DFT results

LiNbO3-type zinc metatitanate (#161), Na at the Zn position
functional: the study of a defect (r²SCAN, against HSE06's band edges)
defect's formation energy in mid-gap, under the growth that favours it: 0.17 eV

Ag₄Ir₃MnO₃₂S₈ (#2)
functional: r²SCANh
formation energy: -1.20 eV/atom